Si(111) terminated with one H per outermost Si atom, etch step (*Si)3SiH + HF(g) + H2O(g) → (*Si)3SiF + H2(g) + H2O(g) (HF replacing H, with H2O as the proton's relay), 1.15 nm^2 surface supercell
functional: transition-state theory on ωB97M-V//r²SCAN+rVV10
remark: r2SCAN+rVV10 missed its lab check on barriers
log10 of the surface reaction rate constant in s⁻¹ at 25 °C, from the adsorbed state: -11.3
log10 of the surface reaction rate constant in s⁻¹ at 250 °C, from the adsorbed state: -2.0
log10 of the surface reaction rate constant in s⁻¹ at 600 °C, from the adsorbed state: 2.8